DFT results

Calculations on an In atom (bonded to 5 O at 2.11 to 2.17 Å) in amorphous multicomponent oxide with In, Ga and Zn cations in a mole ratio of 3:1:1 (defect-free, melt-quenched sample 8) with HSE06 on r2SCAN geometries (remark: such values missed their lab check, which had only other elements; a learned potential made the glass; the sign means little, as η is near 1) yield a quadrupole coupling C_Q of ¹¹⁵In of -139 MHz.

With HSE06 on r2SCAN geometries, we obtain for an In atom (bonded to 6 O at 2.03 to 2.33 Å) in amorphous In-Zn-O with In:Zn = 5:1 (defect-free, melt-quenched sample 7) (remark: such values missed their lab check, which had only other elements; a learned potential made the glass; the sign means little, as η is near 1) a quadrupole coupling C_Q of ¹¹⁵In of 233 MHz.